{"formula": "hexagonal CdSe(11-20)/monoclinic HfZrO₄(001) [ferroelectric hafnia (100)] junction", "xc": "r2SCAN+rVV10 with HSE06 band edges", "valence band offset ΔEv (positive if lower in HfZrO₄) [eV]": 2.24, "conduction band offset ΔEc (positive if lower in HfZrO₄) [eV]": -2.02}
{"formula": "R-3m Ba3As2O8(0001) on P21/c SrBiO3(011)", "xc": "r2SCAN+rVV10 with HSE06 band edges", "valence band offset ΔEv (positive if lower in SrBiO₃) [eV]": -2.52, "conduction band offset ΔEc (positive if lower in SrBiO₃) [eV]": 2.66}
{"formula": "MoSe₂(0001)/AlInN₂(100) [wurtzite (11-20)] junction", "xc": "r2SCAN+rVV10 with HSE06 band edges", "valence band offset ΔEv (positive if lower in AlInN₂) [eV]": 0.23, "conduction band offset ΔEc (positive if lower in AlInN₂) [eV]": -0.89}
{"formula": "BaSiF₆(11-20)/Y₂GeO₅(10-1) junction", "xc": "r2SCAN+rVV10 with HSE06 band edges", "valence band offset ΔEv (positive if lower in Y₂GeO₅) [eV]": -2.75, "conduction band offset ΔEc (positive if lower in Y₂GeO₅) [eV]": 1.70}
{"formula": "AlGaAs₂(112) [zincblende (110)]/Ga₇Te₁₀(01-12) junction", "xc": "r2SCAN+rVV10 with HSE06 band edges", "valence band offset ΔEv (positive if lower in Ga₇Te₁₀) [eV]": -0.30, "conduction band offset ΔEc (positive if lower in Ga₇Te₁₀) [eV]": -0.04}
{"formula": "BaSe(100)/GdTaO₄(001) junction", "xc": "r2SCAN+rVV10 with HSE06 band edges", "remark": "4f levels left out", "valence band offset ΔEv (positive if lower in GdTaO₄) [eV]": 2.79, "conduction band offset ΔEc (positive if lower in GdTaO₄) [eV]": -0.14}
{"formula": "I41/amd ZrSiO4(100) on P-3m1 La2O3(0001)", "xc": "r2SCAN+rVV10 with HSE06 band edges", "valence band offset ΔEv (positive if lower in La₂O₃) [eV]": -1.04, "conduction band offset ΔEc (positive if lower in La₂O₃) [eV]": 0.18}
{"formula": "CuAlTe₂(001)/InAs(100) junction, lattice match 2", "xc": "r2SCAN+rVV10", "remark": "not checked against measurements", "valence band offset ΔEv (positive if lower in InAs) [eV]": 0.59, "conduction band offset ΔEc (positive if lower in InAs) [eV]": 2.12}